Computed values

HfSc2S4 (Cmmm, no. 65)
functional: DFT (r2SCAN)
total magnetic moment per atom: 0.0 μB per atom

Ga9Ag2Ca3 (Immm, no. 71)
functional: DFT (r2SCAN)
total magnetic moment per atom: 0.0 μB per atom

PbAg3F6 (Cmmm, no. 65)
functional: DFT (r2SCAN)
remark: the magnetic order is undecided
total magnetic moment per atom: 0.1 μB per atom

Tb2C2Te (C2/c)
functional: hybrid DFT (HSE06)
remark: 4f moments left out
total magnetic moment per atom: 0.0 μB per atom

ZnNbTi2 (I4/mmm, no. 139)
functional: r²SCAN+rVV10
remark: the magnetic order is undecided
total magnetic moment per atom: 0.0 μB per atom

B19 TiPd (Pmma)
functional: DFT (r2SCAN)
remark: the magnetic order is undecided
total magnetic moment per atom: 0.0 μB per atom

Ta2SrN4 (Cmcm, no. 63)
functional: DFT (r2SCAN)
total magnetic moment per atom: 0.0 μB per atom

Ba6NiAg2 (P21/c)
functional: r²SCAN+rVV10
remark: the magnetic order is undecided
total magnetic moment per atom: 0.1 μB per atom

Cu5LiI6 (C2, no. 5)
functional: r²SCAN+rVV10
total magnetic moment per atom: 0.0 μB per atom

Ag2CdSiTe4 (I-4)
functional: r²SCAN+rVV10
total magnetic moment per atom: 0.0 μB per atom

Ti4InN3 (P63/mmc, no. 194)
functional: DFT (r2SCAN)
total magnetic moment per atom: 0.0 μB per atom

BaFe2O4 (Cmc21)
functional: DFT (r2SCAN)
total magnetic moment per atom: 0.0 μB per atom

AuGdTe2 (C2/m, no. 12)
functional: DFT (r2SCAN)
total magnetic moment per atom: 0.0 μB per atom

ZnCu2GeTe4 (Pmn21, no. 31)
functional: DFT (r2SCAN)
total magnetic moment per atom: 0.0 μB per atom

TlGeF3 (P1)
functional: r²SCAN+rVV10
total magnetic moment per atom: 0.0 μB per atom

CuPbAsO4 (P-1, no. 2)
functional: HSE06+D3
total magnetic moment per atom: 0.0 μB per atom

AlY4Se3 (Pm-3m, no. 221)
functional: DFT (r2SCAN)
total magnetic moment per atom: 0.0 μB per atom

AlCa2O3Br (P4/nmm, no. 129)
functional: DFT (r2SCAN)
total magnetic moment per atom: 0.0 μB per atom

In4CdP4Se (I-4, no. 82)
functional: r²SCAN+rVV10
total magnetic moment per atom: 0.0 μB per atom

NaNb3O8 (P21/c)
functional: DFT (r2SCAN)
total magnetic moment per atom: 0.0 μB per atom

KZnAs (P63/mmc)
functional: DFT (r2SCAN)
total magnetic moment per atom: 0.0 μB per atom

ZrTe4 (P21/m, no. 11)
functional: r²SCAN+rVV10
total magnetic moment per atom: 0.0 μB per atom

scheelite-type zirconium silicate
functional: r²SCAN+rVV10
total magnetic moment per atom: 0.0 μB per atom

MoVCrO7 (P-1, no. 2)
functional: r²SCAN+U
total magnetic moment per atom: 0.0 μB per atom

Zr3Fe2Si3 (Cmcm)
functional: DFT (r2SCAN)
remark: the magnetic order is undecided
total magnetic moment per atom: 0.0 μB per atom

Ta6CN (P-31c)
functional: DFT (r2SCAN)
total magnetic moment per atom: 0.0 μB per atom

Nb2Ti3Ni3Li4O16 (Cm, no. 8)
functional: r²SCAN+U
total magnetic moment per atom: 0.0 μB per atom

MoGdBa2O6 (C2/m, no. 12)
functional: r²SCAN+U
total magnetic moment per atom: 0.0 μB per atom

Sr2LuRuO6 (P21/c)
functional: DFT (r2SCAN)
total magnetic moment per atom: 0.0 μB per atom

Zr3Se (P42/n, no. 86)
functional: r²SCAN+D4
total magnetic moment per atom: 0.0 μB per atom

Bi2CdSr (I4/mmm, no. 139)
functional: r²SCAN+rVV10
total magnetic moment per atom: 0.0 μB per atom

GaAuTe2 (Ibam, no. 72)
functional: DFT (r2SCAN)
total magnetic moment per atom: 0.0 μB per atom